With r2SCAN+rVV10 with HSE06 band edges, we obtain for the Sc5Ge3 (0001)/SrWO4 (112) contact (remark: this method failed a lab check: a barrier's change between two metals on one substrate) an n-type Schottky barrier height of 0.80 eV and a p-type Schottky barrier height of 5.15 eV.
With r2SCAN+rVV10 with HSE06 band edges, we obtain for the TiSi (110)/TeO2 (100) contact (remark: this method failed a lab check: a barrier's change between two metals on one substrate) an n-type Schottky barrier height of 1.26 eV and a p-type Schottky barrier height of 2.87 eV.
Calculations on monolayer HfS2 on Td-MoTe2 with r2SCAN+rVV10 with HSE06 band edges (remark: this method failed a lab check: a barrier's change between two contacts, against spectra) yield an n-type Schottky barrier height of 0.264 eV and a p-type Schottky barrier height of 1.789 eV.
With r2SCAN with hybrid band edges, we obtain for the interface between a-Dy0.8Al0.2O1.5 and monolayer MoS2 (remark: a learned potential made the glass; this method failed its lab check; 4f levels left out) a conduction band offset (insulator relative to the semiconductor) of 3.401 eV and a valence band offset (barrier for holes) of 0.244 eV.
Calculations on the TaN/Si (110) contact with r2SCAN with HSE06 band edges (remark: this method failed its lab check) yield an n-type Schottky barrier height of 0.32 eV and a p-type Schottky barrier height of 0.80 eV.
Calculations on the InBi (001)/TiP2S6 (110) contact with r2SCAN+rVV10 with HSE06 band edges (remark: this method failed a lab check: a barrier's change between two metals on one substrate) yield an n-type Schottky barrier height of 0.57 eV and a p-type Schottky barrier height of 1.75 eV.
Calculations on the ReO3/β-Ga2O3 (100) contact with r2SCAN with HSE06 band edges (remark: this method failed its lab check) yield an n-type Schottky barrier height of 3.17 eV and a p-type Schottky barrier height of 1.01 eV.
With r2SCAN+rVV10 with HSE06 band edges, we obtain for the Ta (110)/rhombohedral LaAlO3 (10-14) contact (remark: this method failed a lab check: a barrier's change between two metals on one substrate) an n-type Schottky barrier height of 0.92 eV and a p-type Schottky barrier height of 4.32 eV.
With r2SCAN, we obtain for F interstitial at the PtSi(110)/Si(111) interface (at a coverage of 1.3 × 10¹⁴ atoms cm⁻²) (remark: another sort of site lies lower; a nearly equal site gives another shift; an idealized interface; this method failed its lab check) an electron barrier height of 0.41 eV and a φB,p of 0.36 eV.
With r2SCAN, we obtain for NiGe(010)/Ge(001) interface with In substituted for Ge (at a coverage of 1.55 × 10¹⁴ atoms cm⁻²) (remark: the Fermi level reaches a band edge; an idealized interface; this method failed its lab check) an electron barrier height of 0.38 eV and a φB,p of -0.02 eV.
With r2SCAN with HSE06 band edges, we obtain for the VSi2/BP (110) contact (remark: this method failed a lab check: a barrier's change between two contacts on one III–V crystal; this method failed a lab check: a barrier's change between two nitrides or other such compounds on Si or Ge) an n-type Schottky barrier height of 1.19 eV and a p-type Schottky barrier height of 0.75 eV.
Calculations on the In (101)/ZnGa2O4 (111) contact with r2SCAN+rVV10 with HSE06 band edges (remark: this method failed a lab check: a barrier's change between two metals on one substrate) yield an n-type Schottky barrier height of 0.65 eV and a p-type Schottky barrier height of 3.77 eV.
With r2SCAN+rVV10 with HSE06 band edges, we obtain for monolayer α-In2Se3 (octahedral In down) in contact with Ru (10-11) (remark: the sheet didn't stay whole; this method failed a lab check: a barrier's change between two contacts, against spectra) an n-type Schottky barrier height of -0.228 eV and a p-type Schottky barrier height of 1.766 eV.
With r2SCAN with HSE06 band edges, we obtain for the ReO3/Si (111) contact (remark: this method failed its lab check) an n-type Schottky barrier height of 0.50 eV and a p-type Schottky barrier height of 0.62 eV.
With r2SCAN with HSE06 band edges, we obtain for the Sc5Si3/InAlAs2 (001) contact (remark: this method failed its lab check) an n-type Schottky barrier height of 0.22 eV and a p-type Schottky barrier height of 1.14 eV.
With r2SCAN with HSE06 band edges, we obtain for the YPt3/BP (110) contact (remark: this method failed its lab check) an n-type Schottky barrier height of 1.29 eV and a p-type Schottky barrier height of 0.66 eV.
Calculations on Cl interstitial at the HfSi2(010)/Si(001) interface (at a coverage of 1.69 × 10¹⁴ atoms cm⁻²) with HSE06 (remark: another sort of site lies lower; a lone dopant may differ; an idealized interface; the same calculation in r2SCAN failed its lab check) yield an electron barrier height of 0.42 eV and a φB,p of 0.74 eV.
Calculations on the ErMg (100)/AlGaN2 (100) [wurtzite (11-20)] contact with r2SCAN+rVV10 with HSE06 band edges (remark: this method failed a lab check: a barrier's change between two metals on one substrate; 4f levels left out) yield an n-type Schottky barrier height of 2.00 eV and a p-type Schottky barrier height of 2.39 eV.
With r2SCAN with HSE06 band edges, we obtain for the Pt7Cu/GaAs (100) contact (remark: this method failed its lab check) an n-type Schottky barrier height of 0.82 eV and a p-type Schottky barrier height of 0.40 eV.
Calculations on the As (0001)/ScN (100) contact with r2SCAN+rVV10 with HSE06 band edges (remark: this method failed a lab check: a barrier's change between two metals on one substrate) yield an n-type Schottky barrier height of 0.52 eV and a p-type Schottky barrier height of 0.40 eV.
Measurements on Cu on SiC (6H) find a Schottky barrier for electrons of 1.26 eV ((0001) face, laterally homogeneous, image-force corrected, I/V) and a Schottky barrier for holes of 1.22 eV (300 K, p-type, I-V). With r2SCAN with HSE06 band edges, we obtain for the Cu/6H-SiC (000-1) contact (remark: this method failed its lab check) an n-type Schottky barrier height of 1.11 eV and a p-type Schottky barrier height of 1.80 eV.
Calculations on the MoN/AlGaN2 (000-1) contact with r2SCAN with HSE06 band edges (remark: this method failed its lab check) yield an n-type Schottky barrier height of 2.60 eV and a p-type Schottky barrier height of 1.58 eV.
With r2SCAN with hybrid band edges, we obtain for amorphous Er0.5Si0.5O1.27N0.32 on monolayer MoS2 (remark: a learned potential made the glass; this method failed its lab check; 4f levels left out) a conduction band offset (insulator relative to the semiconductor) of 2.751 eV and a valence band offset (barrier for holes) of 0.829 eV.
With r2SCAN with HSE06 band edges, we obtain for NbSi2 on GaN(0001) (remark: this method failed its lab check) an n-type Schottky barrier height of 0.10 eV and a p-type Schottky barrier height of 3.06 eV.